First-principles data

crystal  space group  method  remark  surface energy [J/m²]
(001) tetragonal Ca3 O7 Zr2 surface  I4/mmm  DFT (r2SCAN)  perhaps lowered by a distortion  0.8